Computed values

At the GLLB-SC level, ZrCs$_2$I$_6$ in Fm-3m, no. 225 (-0.8% equibiaxial strain in (001)) shows a computed E$_g$^dir of 3.002 eV. According to DFT (PBE), SnGeSi2O8 in Pm (at 2.5 GPa) has a computed E$_g$^dir of 2.153 eV. According to RPBE, CuAgCl$_2$ in P3m1, no. 156 (+2.4% equibiaxial strain in (0001)) has a computed E$_g$^dir of 0.695 eV. According to PW91, Cd$_2$Mg$_2$Te$_3$Se in C2, no. 5 (-1% equibiaxial strain in (001)) has a computed E$_g$^dir of 1.572 eV. According to HSE06@PBE, Zr$_3$HfO$_8$ in P-4m2, no. 115 (uniaxial [001] strain of -2.4%, laterally clamped) has a computed E$_g$^dir of 6.083 eV. Experimentally, HfO2 (phase not stated) has a smallest direct gap of 5.9 eV. At the DFT (PBE) level, HfO2 in Pca21 shows a computed E$_g$^dir of 4.580 eV. At the HSE03 level, GeSnO$_4$ in P321, no. 150 shows a computed E$_g$^dir of 3.736 eV. According to PBE+D3(BJ), Li5Cl4Br in I4/mmm has a computed E$_g$^dir of 6.261 eV.